First-principles data

| compound | space group | case | functional | remark | result |
|---|---|---|---|---|---|
| a-InGaZnO4 at a low density of 5.24 g/cm³ | - | Zn atom (with a share of the trapped electrons; neighbours O at 1.91 and 1.97 Å; nearest metal In at 2.63 Å; 1.79 Å from the defect) at an O vacancy (charge 0; the missing O was bonded to 1 In and 3 Zn; nearest metals Zn at 1.8 Å, In at 1.9 Å, Zn at 2.3 Å and Zn at 2.7 Å) | r²SCAN | a learned potential made the glass | defect-induced increase in the s-electron population of the atom's sphere 0.05 |
| a-Ga-Zn-O (cation ratio Ga:Zn = 2:1) | - | H atom (neighbours Ga at 1.68 Å (which has 4 O), Ga at 1.68 Å (4 O); nearest O at 2.39 and 2.55 Å) at an O vacancy holding one H (charge 0; as H on metal; the missing O was bonded to 3 Ga; nearest metals Ga at 1.5 Å, Ga at 2.0 Å, Ga at 2.7 Å, Zn at 2.8 Å and Zn at 3.4 Å) | HSE06 on r2SCAN geometries | a learned potential made the glass; this form is never the stable one in HSE06 | s-orbital spin population in the atom's PAW sphere 0.001 electrons |
| β-silicon nitride | - | Ca on the Si site (CaSi), defects of charge -2, no scattering by free electrons or holes, mean over crystal directions | r2SCAN + T-matrix and Boltzmann transport | this method missed its lab check on dopants that give free carriers; the defect's scattering is probably a little low; this method makes the pure crystal's conductivity far too high | lattice heat conductivity for 1 × 10¹⁷ defects per cubic centimetre at room temperature 204 W/m·K; phonon heat conductivity for 1 × 10¹⁸ defects per cubic centimetre at room temperature 193 W/m·K; 300 K lattice thermal conductivity at a defect density of 1E19 cm-3 137 W/m·K; lattice contribution to the thermal conductivity at room temperature with 1 × 10²⁰ defects per cm³ 55.1 W/m·K |
| monoclinic HfO2 | P21/c | Br on O's site, on the O site with 3 Hf neighbours at a mean 2.08 Å, net spin 1 μB at charge 0 and 0 μB at charge -1 | HISS | the host also self-traps holes; such values missed their lab check | E_em for hole capture at q = -1 (vertical, if radiative) 5.55 eV |